Simulation summary

W3MoGe2Si6 (space group C2/m), Al substituting for Si (next to 3 Mo, 5 Si and 2 W), on 1 of 18 sublattice sites; r2SCAN+D3(BJ)-ATM; density of states within about 0.4 eV of the Fermi level: 0.170 states/eV per atom
L12 TiAl3 (space group Pm-3m); N12-SX; density of states within about 0.4 eV of the Fermi level: 0.416 states/eV per atom
BaNi2Cu3 (space group Cmcm); HSE06; density of states within about 0.4 eV of the Fermi level: 0.394 states/eV per atom
SrRhZnIn (space group R3m); r2SCAN+SOC (remark: doubtful: the average over energy may be far from the value at the Fermi level itself, and can even change the other way); density of states within about 0.4 eV of the Fermi level: 0.519 states/eV per atom
HfZr3Sb2P2 (space group P3m1), neutral Zr vacancy (site 1 of 3), 32-atom cell; rev-vdW-DF2; density of states within about 0.4 eV of the Fermi level: 0.465 states/eV per atom
FeMn2S4 (space group Cm), neutral vacant Fe site, calculated in a cell of 28 atoms; r²SCAN; density of states within about 0.4 eV of the Fermi level: 0.394 states/eV per atom; spin polarisation near the Fermi level: -1.53 %; net spin moment of the cell: 1.908 μB; largest spin moment on one atom: 3.856 μB
fcc La (space group Fm-3m); r²SCAN; density of states within about 0.4 eV of the Fermi level: 1.581 states/eV per atom; shear modulus (Hill average): 11.82 GPa; Young's modulus (Hill average): 30.31 GPa; elastic constant C11: 32.26 GPa; elastic constant C12: 18.58 GPa; elastic constant C44: 17.05 GPa; vs observed: C11 34.5 GPa (fcc, single crystal, 298 K, metastable fcc phase), C12 20.4 GPa (fcc, single crystal, 298 K, metastable fcc phase), C44 18 GPa (fcc, single crystal, 298 K, metastable fcc phase); La (P63/mmc): Young's modulus 37.9 GPa; La (dhcp, P63/mmc): shear modulus 14.9 GPa
Ti6C2O (space group P42/mnm), B substituting for C, doped with 12.5% boron; LDA; density of states within about 0.4 eV of the Fermi level: 0.615 states/eV per atom
Ti (space group P6/mmm); vdW-DF3-opt1; density of states within about 0.4 eV of the Fermi level: 1.218 states/eV per atom
Mn2AuC (space group R-3m), Li substituting for Au, doped with 25% lithium; r²SCAN; density of states within about 0.4 eV of the Fermi level: 0.389 states/eV per atom; spin polarisation near the Fermi level: -48.35 %; net spin moment of the cell: 22.43 μB; largest spin moment on one atom: 2.936 μB
Zr5Te6 (space group P-3m1); r2SCAN+SOC; density of states within about 0.4 eV of the Fermi level: 0.561 states/eV per atom
ScMnCo2C (space group P2/m), neutral vacant Sc site, calculated in a cell of 30 atoms; r²SCAN; density of states within about 0.4 eV of the Fermi level: 0.511 states/eV per atom; spin polarisation near the Fermi level: -0.56 %; net spin moment of the cell: 29.1 μB; largest spin moment on one atom: 2.970 μB
Ba2Au3Zn4Sn (space group C222), Cd substituting for Zn (site 2 of 3), on 1 of 12 sublattice sites; rMS-RPBEl; density of states within about 0.4 eV of the Fermi level: 0.494 states/eV per atom
Ti6TaAlC4 (space group P-6m2); SG4; density of states within about 0.4 eV of the Fermi level: 0.479 states/eV per atom
MgPt2Ga (space group I4/mmm), Li substituting for Mg, 1 in 8; HSEsol; density of states within about 0.4 eV of the Fermi level: 0.175 states/eV per atom
Sc3RuCo2Ga3 (space group P31m), neutral Ru antisite on the Ga site, calculated in a cell of 27 atoms; SOGGA; density of states within about 0.4 eV of the Fermi level: 0.853 states/eV per atom; spin polarisation near the Fermi level: -5.79 %; net spin moment of the cell: 1.998 μB; largest spin moment on one atom: 0.501 μB
LaZr4Se8 (space group R-3m); vdW-DF-cx; density of states within about 0.4 eV of the Fermi level: 0.439 states/eV per atom
TiV5 (space group C2/m); PBEsol; density of states within about 0.4 eV of the Fermi level: 1.649 states/eV per atom
SrPt4Ge2 (space group P42/mnm), neutral Ge vacancy, 28-atom cell; r²SCAN; density of states within about 0.4 eV of the Fermi level: 0.376 states/eV per atom
Hf2TiCu4Si4 (space group C2/m), neutral Cu antisite on the Si site (next to 2 Cu, 4 Hf, 1 Si and 2 Ti), calculated in a cell of 33 atoms; PBEsol; density of states within about 0.4 eV of the Fermi level: 0.410 states/eV per atom
Cu3AsS2Se2 (space group Fmm2), Sb substituting for As, on 1 of 4 sublattice sites; HSE06; density of states within about 0.4 eV of the Fermi level: 0.019 states/eV per atom
TiMo3Al12 (space group Cm); HISS+SOC (remark: doubtful: the average over energy may be far from the value at the Fermi level itself, and can even change the other way); density of states within about 0.4 eV of the Fermi level: 0.285 states/eV per atom
W2SnTe3SSe2, freestanding sheet; r²SCAN (remark: doubtful); density of states within about 0.4 eV of the Fermi level: 0.317 states/eV per atom; energy of mixing from W2SnS4Se2 and W2SnTe4Se2 as such sheets: 26.93 meV/atom
AuInSb (space group F-43m), neutral Sb antisite on the Au site, calculated in a cell of 48 atoms; r2SCAN+D3(BJ)-ATM+SOC; density of states within about 0.4 eV of the Fermi level: 0.454 states/eV per atom
Nb3Au2 (space group I4/mmm); BEEF-vdW; density of states within about 0.4 eV of the Fermi level: 0.674 states/eV per atom
MgPd4In3 (space group I4/mmm), neutral Pd antisite on the In site (8-fold site), calculated in a cell of 32 atoms; PBEsol; density of states within about 0.4 eV of the Fermi level: 0.373 states/eV per atom
Cu4Sn (space group P4/nbm); SCAN; density of states within about 0.4 eV of the Fermi level: 0.280 states/eV per atom
Nb2V2C3 (space group R3m), Mn substituting for Nb (6-fold site), on 1 of 8 sublattice sites; HSE06; density of states within about 0.4 eV of the Fermi level: 0.332 states/eV per atom
Ir2NiCu2Al3 (space group Cmm2); r²SCAN; density of states within about 0.4 eV of the Fermi level: 0.489 states/eV per atom
Sc6AsP2Sb3 (space group C2/m), neutral vacant Sb site (site 1 of 2), calculated in a cell of 36 atoms; LDA; density of states within about 0.4 eV of the Fermi level: 0.364 states/eV per atom
ZrWN (space group P4/nmm), neutral Zr vacancy, 24-atom cell; PBEsol; density of states within about 0.4 eV of the Fermi level: 0.790 states/eV per atom
Ta2NbAl9 (space group I4/mmm), neutral vacant Nb site, calculated in a cell of 48 atoms; r²SCAN; density of states within about 0.4 eV of the Fermi level: 0.195 states/eV per atom